gaseous tris(tert-butyl)gallium (Ga(tBu)3), C atom (bonded to 3 C and Ga; one of 3 alike), isolated molecule
functional: r2SCAN ΔSCF on r2SCAN+rVV10 geometries
remark: its lab check passed, but lacked some of these elements
C 1s photoelectron peak position on a vacuum-referenced binding-energy scale calibrated with one experimental line: 289.50 eV
XPS chemical shift of C 1s vs. C bonded to 4 H in CH$_{4}$(g): -1.34 eV
initial-state term of ΔE$_{B}$(C 1s) relative to C attached to 4 H in CH$_{4}$ gas: 0.56 eV
final-state contribution to the C 1s core-level shift relative to C bonded to 4 H in gas-phase CH$_{4}$: -1.90 eV

TiN(100) (clean surface), C atom (bonded to 3 H and C; one of 2 alike) of intact adsorbed acetone, coverage 0.86 per nm²
functional: PBEsol ΔSCF on r2SCAN+rVV10 geometries
remark: its lab check passed, but had no case like this; the hole is probably overscreened in this small cell
binding energy E$_{b}$ of the carbon 1s level with respect to the Fermi energy after calibration to one experimental line: 284.82 eV

amorphous SiO2 with 4.1 OH per nm², C atom (in C4H10AlO; bonded to H, O and 2 C) of reacted AlMe2(OiPr) (split into C4H10AlO (on O) and CH3 (on Si)), coverage 0.69 per nm²
functional: HSE06 ΔSCF on r2SCAN+rVV10 geometries
remark: its lab check passed, but had no case like this; one small patch, and a learned potential made the glass; the surface is metastable, as it has a lower form; other products may be lower
E$_{B}$(C 1s) (adsorbate-free surface E$_{vac}$ = 0, calibrated to one experimental line): 292.21 eV

bare Ru(0001), C atom (bonded to 3 H and N; C-N 1.44 Å; one of 4 alike) of intact adsorbed Sn(NMe2)4, coverage 0.99 per nm²
functional: PBEsol ΔSCF on r2SCAN+rVV10 geometries
remark: its lab check passed, but had no case like this; partly dissociated, with a bond stretched by over 18%; at best metastable, as a reacted form is lower
binding energy E$_{b}$ of the carbon 1s level with respect to the Fermi energy after calibration to one experimental line: 284.71 eV

Mo(110) with half a monolayer of O adsorbed at three-fold hollows in a (2×1) pattern, C atom (in C5O5W; bonded to O and W; one of 5 alike) of reacted W(CO)6 (split into C5O5W (on Mo and O) and CO (on Mo)), coverage 0.89 per nm²
functional: RPBE ΔSCF on r2SCAN+rVV10 geometries
remark: its lab check passed, but had no case like this; other products may be lower
binding energy E$_{b}$ of the carbon 1s level with respect to the Fermi energy after calibration to one experimental line: 285.93 eV

gaseous di-sec-butylamine (HNsBu2), C atom (bonded to 3 H and C; the 3rd highest in binding energy of 3 such; one of 2 alike), isolated molecule
functional: PBEsol ΔSCF on r2SCAN+rVV10 geometries
C 1s photoelectron peak position on a vacuum-referenced binding-energy scale calibrated with one experimental line: 290.13 eV
XPS chemical shift of C 1s vs. C bonded to 4 H in CH$_{4}$(g): -0.71 eV

β-Si$_{3}$N$_{4}$(0001) surface with 6.0 NH$_{2}$ and 6.0 NH groups per nm², C atom (in C4H8O; bonded to 3 H and C) of reacted butanal (turned into C4H10NO (with NH2 from the slab, on Si)), coverage 0.67 per nm²
functional: r2SCAN ΔSCF on r2SCAN+rVV10 geometries
remark: its lab check passed, but had no case like this; other products may be lower
E$_{B}$(C 1s) (adsorbate-free surface E$_{vac}$ = 0, calibrated to one experimental line): 289.60 eV

clean α-Al$_{2}$O$_{3}$(0001), C atom (bonded to 2 H, C and Al, and to Al of the surface) of intact adsorbed AlEt3, coverage 0.73 per nm²
functional: PBEsol ΔSCF on r2SCAN+rVV10 geometries
remark: its lab check passed, but had no case like this; at best metastable, as a reacted form is lower
E$_{B}$(C 1s) (adsorbate-free surface E$_{vac}$ = 0, calibrated to one experimental line): 289.24 eV

bare Si(100), with buckled dimers (p(2×2)), C atom (bonded to 3 H and N; one of 2 alike) of intact adsorbed HNMe2, coverage 0.85 per nm²
functional: HSE06 ΔSCF on r2SCAN+rVV10 geometries
E$_{B}$(C 1s) (adsorbate-free surface E$_{vac}$ = 0, calibrated to one experimental line): 291.51 eV

OH-terminated m-HfO$_{2}$($\bar{1}$11) (terminal OH: 2.3 nm⁻², bridging OH: 2.3 nm⁻²), C atom (in CH3O; bonded to 3 H and O) of reacted SiMe3(OMe) (split into C3H9Si (on O) and CH3O (on Hf)), coverage 0.76 per nm²
functional: r2SCAN ΔSCF on r2SCAN+rVV10 geometries
remark: its lab check passed, but had no case like this; other products may be lower
E$_{B}$(C 1s) (adsorbate-free surface E$_{vac}$ = 0, calibrated to one experimental line): 291.19 eV

bare Rh(111), C atom (bonded to 2 H and 2 C; one of 2 alike) of intact adsorbed Ru(EtCp)2, coverage 1.01 per nm²
functional: PBEsol ΔSCF on r2SCAN+rVV10 geometries
remark: its lab check passed, but had no case like this; partly dissociated, with a bond stretched by over 18%
binding energy E$_{b}$ of the carbon 1s level with respect to the Fermi energy after calibration to one experimental line: 284.91 eV

hydroxylated monoclinic ZrO2(-111), with 4.5 bridging OH per nm², C atom (bonded to 3 H and C) of intact adsorbed acetic acid, coverage 0.75 per nm²
functional: PBEsol ΔSCF on r2SCAN+rVV10 geometries
remark: its lab check passed, but had no case like this; at best metastable, as a reacted form is lower; a bond of the surface opens
E$_{B}$(C 1s) (adsorbate-free surface E$_{vac}$ = 0, calibrated to one experimental line): 290.22 eV

adsorbate-free W(110), C atom (bonded to 3 C and Ru) of intact adsorbed Ru(EtCp)2, coverage 0.88 per nm²
functional: RPBE ΔSCF on r2SCAN+rVV10 geometries
remark: its lab check passed, but had no case like this; partly dissociated, with a bond stretched by over 18%
binding energy E$_{b}$ of the carbon 1s level with respect to the Fermi energy after calibration to one experimental line: 284.64 eV

RuAl(110) (clean surface), C atom (in C2H5O; bonded to 2 H, O and C) of reacted Si(OEt)4 (split into C6H15O3Si (on Al and Ru) and C2H5O (on Al and Ru)), coverage 1.00 per nm²
functional: PBEsol ΔSCF on r2SCAN+rVV10 geometries
remark: its lab check passed, but had no case like this; other products may be lower
binding energy E$_{b}$ of the carbon 1s level with respect to the Fermi energy after calibration to one experimental line: 285.92 eV

bare Co(0001), C atom (in C7H10Pt; bonded to 3 H and Pt) of reacted Pt(MeCp)Me3 (split into C7H10Pt (on Co) and 2 × CH3 (on Co)), coverage 1.19 per nm²
functional: r2SCAN ΔSCF on r2SCAN+rVV10 geometries
remark: its lab check passed, but had no case like this; other products may be lower
binding energy E$_{b}$ of the carbon 1s level with respect to the Fermi energy after calibration to one experimental line: 283.15 eV